DFT-LDA gives the neutral Zn vacancy in MgZnS₂ (space group I4̄2d, no. 122) (32 atoms per supercell) (remark: doubtful: the moment doesn't fit the electron count, so bands are partly filled on this k-mesh) a net spin moment of the cell of 1.203 μB and a largest spin moment on one atom of 0.263 μB. PET-OMAD-S (machine-learned potential) predicts that Cd₃Hg₂SeTe₄ (space group R3m, no. 160) has a lowest optical phonon at the zone centre (negative if imaginary) of 15.98 cm⁻¹. r2SCAN meta-GGA predicts that the (110) surface of Mg5Sn2 (space group Ibam) (13.1 Å film) has a density of states within about 0.2 eV of the Fermi level of 0.307 states/eV per atom. HSE06 hybrid DFT predicts that the Y₂CuAs₂(112̄0) surface (space group P6₃/mmc, no. 194) (thickness t = 6.1 Å) (remark: doubtful: it includes the strain energy of another functional's geometry) has a surface energy of 1.33 J/m2. r²SCAN+D3(BJ) gives substitutional P on the S site in Ag₂Bi₂O₂SSe (space group P4mm, no. 99) (1 of 4 replaced) a substitution energy of 2.01 eV. r²SCANh predicts that a neutral Si-on-Al antisite in Al₂Si₂O₇ (space group P2₁/c, no. 14) (44 atoms per supercell) has a computed widest gap near the Fermi level of 3.010 eV, a computed gap between filled and empty levels of 2.540 eV, a net spin moment of the cell of 1 μB and a largest spin moment on one atom of 0.189 μB. r²SCAN+D4+SOC gives substitutional Lu on the In site in chalcopyrite CuInS₂ (1 of 8 replaced) (remark: doubtful: it includes the strain energy of another functional's geometry) a substitution energy of -2.82 eV. DFT (PBEsol) gives the KScS₂(112̄0) surface (space group R3̄m, no. 166) (thickness t = 9.5 Å) a surface energy of 0.66 J/m2. HSEsol gives the Sc₆Zn₅Sn(010) surface (space group Cmmm, no. 65) (thickness t = 21.3 Å) (remark: doubtful: it includes the strain energy of another functional's geometry) a surface energy of 1.64 J/m2. r2SCAN meta-GGA predicts that the (11-20) surface of NaHS (space group R3m) (19.9 Å film) has an ionization potential of 5.67 eV. HSE06 hybrid DFT predicts that the Hf₂TaIr(110) surface (space group P4/mmm, no. 123) (thickness t = 9.2 Å) has a density of states within about 0.2 eV of the Fermi level of 0.647 states/eV per atom. SevenNet-0 (machine-learned potential) predicts that Si₄As₃NO₂ (space group P1, no. 1) has an elastic Debye temperature of 286.5 K.